## gas-phase reaction SnMe4 → SnMe3 + Me
ωB97M-V//PBE0-D3(BJ) results
ΔH_diss(298 K) of the bond: 294.4 kJ mol⁻¹
reaction free energy at 298 K and 1 bar: 245 kJ mol⁻¹
reaction free energy at 500 K and 1 bar: 210 kJ mol⁻¹
reaction free energy at 700 K and 1 bar: 176 kJ mol⁻¹

## α-cristobalite SiO2(101) with 4.9 single silanols per nm², C atom (in C3H9OSi; bonded to 3 H and Si; one of 2 alike) of the adsorbed product of the step O-SiMe3* + H2O2 → O-SiMe2(OMe)* + H2O (earlier: SiMe3(NMe2) binds at O-H and loses NMe2 as HNMe2), coverage 0.61 per nm²
r²SCAN+rVV10 results
remark: the product may have lower forms
d(C–H): 1.09 Å
d(C–Si): 1.85 Å
height above the topmost non-hydrogen atom of the adsorbate-free surface: 1.6 Å

## CoSi₂ in #225, random substitution of silicon by boron, c = 12.1/100 per lattice site, or 18% relative to Si sites only, static ions, directional average
r²SCAN + Kubo-Greenwood on PBEsol geometries results
remark: not checked against measurements; many defects may have changed form on relaxing
residual (zero-temperature) resistivity: 232 uOhm cm
concentration-normalised residual resistivity of the defects: 19 μΩ cm per % of sites

## gas-phase ion-pair formation e⁻ + AlMe2(NH2) → AlMe2⁺ + NH2⁻ + e⁻
ωB97M-V//ωB97X-D3(BJ) results
remark: not checked against measurements
thermodynamic threshold energy at 0 K: 10.09 eV

## polar Pca2₁ phase of Hf₀.₅Zr₀.₅O₂ with 12.5 cat.% C, at zero stress, single quasirandom Hf₁₄Zr₁₄C₄O₆₄ supercell without domain walls, tensor axes: 1 long axis, 3 along P (P = 0 in fluorite)
r²SCAN+rVV10 results
remark: not checked against measurements; functionals disagree widely
film piezoelectric modulus d33,f under substrate clamping, along c: -1.49 pm/V

## RhSi in P213
PBEsol on rescaled r²SCAN geometries results
remark: not checked against measurements
bulk Sharvin conductance per unit area in the [100] direction at room temperature: 0.0982 ×10¹⁵ S/m²

## polar orthorhombic (Pca21) Hf0.5Zr0.5O2 with La on 6.25% of the cation sites, compensating vacancies on 1.56% of the O sites and uncompensated vacancies on 3.12% of the O sites, stress-free, one quasi-random Hf15Zr15La2O61 cell
HSE06 results
remark: not checked against measurements
cell parameter a: 5.281 Å
b-axis length: 5.068 Å
cell length c: 5.102 Å

## transition state of the gas-phase protolysis Pt(CH3)2(cod) + HCl → Pt(CH3)(cod)Cl + CH4, singlet path; cod: 1,5-cyclooctadiene
ωB97X-D3(BJ) results
forming H–C bond length: 1.37 Å
Mayer bond order of the forming H-C bond: 0.43

## gaseous nitric acid (HNO3), N atom (bonded to 3 O), isolated molecular species
r²SCAN ΔSCF on r²SCAN+rVV10 geometries results
N 1s binding energy (referenced to the vacuum level, calibrated to one measured line): 414.41 eV
N 1s core-level shift with respect to N bound to 3 H atoms in gaseous NH₃: 8.89 eV
N 1s initial-state shift vs. N bound to 3 H in NH₃(g): 9.18 eV
final-state contribution to the N 1s core-level shift relative to N bonded to 3 H in gas-phase NH₃: -0.29 eV

## HfZrO4 in Pc, Mn migration by the interstitial mechanism, an ordered alloy, path: the lowest for long-range travel along one line, charge +3
PBEsol results
remark: a rival form or path lies close; the supercell may bias an open shell's anisotropy; not checked against measurements
lowest principal component of the activation elastic dipole tensor, transition state minus the orientation average of the ground state (positive if the crystal expands): -8.5 eV
middle principal value of the elastic dipole difference between the transition state and the orientational average of the ground state, positive for expansion: 3.9 eV
largest eigenvalue of ΔP_ij = P_ij(saddle) − ⟨P_ij(ground state)⟩ averaged over orientations (positive for lattice expansion): 29.4 eV

## amorphous indium gallium zinc oxide with an atomic ratio of In:Ga:Zn = 2:3:1, Zn atom (bonded to 6 O at 2.00 to 2.46 Å), melt-quench model no. 1, without defects
HSE06 on r²SCAN geometries results
remark: such values missed their lab check; a learned potential made the glass
⁶⁷Zn NMR quadrupolar coupling parameter C_Q: 22.4 MHz

## solid Al(C8H20N3)Cl2 (C8H20N3 has SMILES CN(C)CC[N-]CCN(C)C), molecular crystal (hypothetical), prototype: Ga analogue, space group: P21/c, f.u. per primitive cell: 4, disorder: approximated by an ordered model
PBE0-D4//rev-vdW-DF2 results
remark: the same calculation in rev-vdW-DF2 missed its lab check on differences between like compounds
static sublimation energy without vibrational contributions: 89.9 kJ mol⁻¹
latent heat of sublimation at 298 K, estimated by subtracting 2RT from the static energy: 84.9 kJ mol⁻¹
DFT-D4 dispersion term in the electronic sublimation energy: 89.8 kJ mol⁻¹

## SiClCH₂CHCH₂* dissociation into CH₂CHCH₂* and SiCl* on the Co/Si-terminated CoSi(100) surface
r²SCAN+rVV10//rev-vdW-DF2 results
remark: not checked against measurements; the slab's lower magnetic state isn't used
reaction energy relative to isolated adsorbed species, without coadsorbate interactions: 0.37 eV

## SiFI₃ on the silicon-terminated (021) surface of C49-phase TiSi₂ (lattice parameters a < c < b)
detailed balance with unit sticking on rev-vdW-DF2 results
remark: this method missed its lab check on binding energies; some starts fell apart, so it may be short-lived
log10 of the desorption rate constant in s⁻¹ at 200 °C: 11.9
log10 of the desorption rate constant in s⁻¹ at 300 °C: 12.8
log10 of the desorption rate constant in s⁻¹ at 400 °C: 13.3

## amorphous InGaZnO4, O atom (neighbours Ga at 1.84 Å (which has 3 O), Zn at 1.95 Å (5 O), Zn at 1.98 Å (5 O); 2.53 Å from the defect) at an O vacancy (charge 0; the missing O was bonded to 1 In, 1 Ga and 2 Zn; nearest metals Ga at 1.5 Å, Zn at 1.7 Å, In at 2.3 Å, Zn at 2.6 Å and Zn at 3.3 Å), 1 eV broadening, energy scale calibrated to ZnO's measured peak
LAK with a full core hole on r²SCAN geometries results
remark: such values missed their lab check; a learned potential made the glass
O K-edge NEXAFS peak position (5th of 5): 546.6 eV

## Br-covered Ag(111) (0.9 Br atoms per nm² on the terrace), etch step *Ag + *Br → AgBr(g) (the Ag is an adatom, and takes Br from the terrace), 1.15 nm² slab cell
transition-state theory on r²SCAN+rVV10 results
remark: not checked against measurements; the products lie above the transition state; the saddle may be that of another motion
log10 of the barrier-crossing rate constant in s⁻¹ at 25 °C: 11.2
log10 of the barrier-crossing rate constant in s⁻¹ at 250 °C: 11.6
log10 of the barrier-crossing rate constant in s⁻¹ at 600 °C: 11.9